Computed values

yttrium tungsten boride (Y₃WB₇) (space group Cmcm) | r²SCAN | average volume of yttrium atoms by Bader partitioning: 13.7 Å^3 | average volume of tungsten atoms by Bader partitioning: 13.9 Å^3 | average volume of boron atoms by Bader partitioning: 10.9 Å^3
scandium chromium silicide (Sc₂Cr₃Si₄) (space group P2₁/c) | r²SCAN | average volume of scandium atoms by Bader partitioning: 10.4 Å^3 | average volume of chromium atoms by Bader partitioning: 11.7 Å^3 | average volume of silicon atoms by Bader partitioning: 17.8 Å^3
Pd8AlSb2 (space group C2/m) | r²SCAN | average volume of palladium atoms by Bader partitioning: 17.3 Å^3 | average volume of aluminum atoms by Bader partitioning: 6.2 Å^3 | average volume of antimony atoms by Bader partitioning: 17.2 Å^3
rubidium sodium lanthanum chloride (RbNa₂LaCl₆) (space group R3) | r2SCAN+rVV10 | average volume of rubidium atoms by Bader partitioning: 28.6 Å^3 | average volume of sodium atoms by Bader partitioning: 9.1 Å^3 | average volume of lanthanum atoms by Bader partitioning: 21.6 Å^3 | average volume of chlorine atoms by Bader partitioning: 36.3 Å^3
TaIr (space group Pmma) | r²SCAN | average volume of tantalum atoms by Bader partitioning: 12.8 Å^3 | average volume of iridium atoms by Bader partitioning: 18.9 Å^3
silver indium selenide (Ag₂InSe₃) (space group Fdd2) | r2SCAN+rVV10 | average volume of silver atoms by Bader partitioning: 22.9 Å^3 | average volume of indium atoms by Bader partitioning: 21.2 Å^3 | average volume of selenium atoms by Bader partitioning: 31.2 Å^3
scandium rhodium germanide (Sc₃Rh₄Ge) (space group P4/mmm) | r²SCAN | average volume of scandium atoms by Bader partitioning: 9.7 Å^3 | average volume of rhodium atoms by Bader partitioning: 20.2 Å^3 | average volume of germanium atoms by Bader partitioning: 15.4 Å^3
C5H9GdN2O8 (space group C2221) | r2SCAN+rVV10 | average volume of nitrogen atoms by Bader partitioning: 17.7 Å^3 | average volume of hydrogen atoms by Bader partitioning: 4.7 Å^3 | average volume of gadolinium atoms by Bader partitioning: 13.9 Å^3 | average volume of carbon atoms by Bader partitioning: 6.5 Å^3 | average volume of oxygen atoms by Bader partitioning: 15.7 Å^3
calcium cerium nitride (Ca₂CeN₂) (space group R3̄m) | r2SCAN+rVV10 | average volume of calcium atoms by Bader partitioning: 22.0 Å^3 | average volume of cerium atoms by Bader partitioning: 17.6 Å^3 | average volume of nitrogen atoms by Bader partitioning: 17.8 Å^3
lanthanum palladium fluoride (LaPd₂F₈) (space group C2/m) | r²SCAN | average volume of lanthanum atoms by Bader partitioning: 18.2 Å^3 | average volume of palladium atoms by Bader partitioning: 13.7 Å^3 | average volume of fluorine atoms by Bader partitioning: 14.7 Å^3
MgPt5Ge (space group P4/mmm) | r²SCAN | average volume of magnesium atoms by Bader partitioning: 5.0 Å^3 | average volume of platinum atoms by Bader partitioning: 19.0 Å^3 | average volume of germanium atoms by Bader partitioning: 11.1 Å^3
La3Ag2Ga (space group P4/mmm) | r²SCAN | average volume of lanthanum atoms by Bader partitioning: 25.0 Å^3 | average volume of silver atoms by Bader partitioning: 30.2 Å^3 | average volume of gallium atoms by Bader partitioning: 29.3 Å^3
Pu-Al compound Pu₃Al (space group Pm3̄m) | r²SCAN | average volume of plutonium atoms by Bader partitioning: 25.1 Å^3 | average volume of aluminum atoms by Bader partitioning: 24.7 Å^3
TlGaBr3 (space group P21/c) | r2SCAN+rVV10 | average volume of thallium atoms by Bader partitioning: 31.5 Å^3 | average volume of gallium atoms by Bader partitioning: 15.7 Å^3 | average volume of bromine atoms by Bader partitioning: 38.5 Å^3
In9Sn2Bi (space group P4/mmm) | r²SCAN | average volume of indium atoms by Bader partitioning: 26.3 Å^3 | average volume of tin atoms by Bader partitioning: 29.1 Å^3 | average volume of bismuth atoms by Bader partitioning: 32.3 Å^3
potassium bismuth copper sulfide (K₃Bi₅Cu₂S₁₀) (space group Pnnm) | r2SCAN+rVV10 | average volume of potassium atoms by Bader partitioning: 21.2 Å^3 | average volume of bismuth atoms by Bader partitioning: 21.8 Å^3 | average volume of copper atoms by Bader partitioning: 14.2 Å^3 | average volume of sulfur atoms by Bader partitioning: 30.1 Å^3
KGdS2 (space group R-3m) | r2SCAN+rVV10 | average volume of potassium atoms by Bader partitioning: 20.7 Å^3 | average volume of gadolinium atoms by Bader partitioning: 16.8 Å^3 | average volume of sulfur atoms by Bader partitioning: 33.3 Å^3
Ti₂ON₂ (space group P1) | r²SCAN | average volume of titanium atoms by Bader partitioning: 7.4 Å^3 | average volume of oxygen atoms by Bader partitioning: 12.1 Å^3 | average volume of nitrogen atoms by Bader partitioning: 12.8 Å^3
GaGeAsS (space group P3m1) | r2SCAN+rVV10 | average volume of gallium atoms by Bader partitioning: 15.2 Å^3 | average volume of germanium atoms by Bader partitioning: 20.2 Å^3 | average volume of arsenic atoms by Bader partitioning: 28.3 Å^3 | average volume of sulfur atoms by Bader partitioning: 28.6 Å^3
barium gallium silicide (Ba₂GaSi₃) (space group Fmmm) | r²SCAN | average volume of barium atoms by Bader partitioning: 28.2 Å^3 | average volume of gallium atoms by Bader partitioning: 23.1 Å^3 | average volume of silicon atoms by Bader partitioning: 25.0 Å^3
La-Mg-Sn compound LaMgSn (space group P6₃/mmc) | r²SCAN | average volume of lanthanum atoms by Bader partitioning: 26.8 Å^3 | average volume of magnesium atoms by Bader partitioning: 11.8 Å^3 | average volume of tin atoms by Bader partitioning: 47.7 Å^3
strontium tantalum phosphide (Sr₃TaP₄) (space group Pnma) | r2SCAN+rVV10 | average volume of strontium atoms by Bader partitioning: 19.8 Å^3 | average volume of tantalum atoms by Bader partitioning: 17.1 Å^3 | average volume of phosphorus atoms by Bader partitioning: 32.3 Å^3
La-Ni compound La₂Ni (space group C2/m) | r²SCAN | average volume of lanthanum atoms by Bader partitioning: 30.3 Å^3 | average volume of nickel atoms by Bader partitioning: 24.0 Å^3
Mn2(SO3)(OH)2 (space group Pnma) | r2SCAN+U | average volume of manganese atoms by Bader partitioning: 10.5 Å^3 | average volume of hydrogen atoms by Bader partitioning: 2.4 Å^3 | average volume of sulfur atoms by Bader partitioning: 10.9 Å^3 | average volume of oxygen atoms by Bader partitioning: 14.5 Å^3
β-SeO₂ (space group Pmc2₁) | r2SCAN+rVV10 | average volume of selenium atoms by Bader partitioning: 14.0 Å^3 | average volume of oxygen atoms by Bader partitioning: 13.9 Å^3
Mg6PtZn5 (space group P2/m) | r²SCAN | average volume of magnesium atoms by Bader partitioning: 6.1 Å^3 | average volume of platinum atoms by Bader partitioning: 35.1 Å^3 | average volume of zinc atoms by Bader partitioning: 26.2 Å^3
C₄H₁₀Cl₃N₂O₂U (space group P1̄) | r2SCAN+rVV10 | average volume of nitrogen atoms by Bader partitioning: 20.5 Å^3 | average volume of hydrogen atoms by Bader partitioning: 4.5 Å^3 | average volume of uranium atoms by Bader partitioning: 19.7 Å^3 | average volume of carbon atoms by Bader partitioning: 10.3 Å^3 | average volume of oxygen atoms by Bader partitioning: 17.3 Å^3 | average volume of chlorine atoms by Bader partitioning: 30.8 Å^3
La₈Sb₅Te (space group I4̄) | r2SCAN+rVV10 | average volume of lanthanum atoms by Bader partitioning: 25.7 Å^3 | average volume of antimony atoms by Bader partitioning: 41.0 Å^3 | average volume of tellurium atoms by Bader partitioning: 40.0 Å^3
Ag-Zn compound Ag₃Zn₅ (space group Cmmm) | r²SCAN | average volume of silver atoms by Bader partitioning: 17.6 Å^3 | average volume of zinc atoms by Bader partitioning: 13.7 Å^3
lithium scandium iridium oxide (Li₂ScIrO₆) (space group P2₁/c) | r²SCAN | average volume of lithium atoms by Bader partitioning: 3.2 Å^3 | average volume of scandium atoms by Bader partitioning: 8.3 Å^3 | average volume of iridium atoms by Bader partitioning: 10.0 Å^3 | average volume of oxygen atoms by Bader partitioning: 12.9 Å^3
NaEuTi2O6 (space group Pmn21) | r²SCAN | average volume of sodium atoms by Bader partitioning: 7.8 Å^3 | average volume of europium atoms by Bader partitioning: 14.5 Å^3 | average volume of titanium atoms by Bader partitioning: 6.7 Å^3 | average volume of oxygen atoms by Bader partitioning: 12.7 Å^3
titanium telluride (Ti₅Te) (space group P6̄2m) | r²SCAN | average volume of titanium atoms by Bader partitioning: 15.7 Å^3 | average volume of tellurium atoms by Bader partitioning: 27.3 Å^3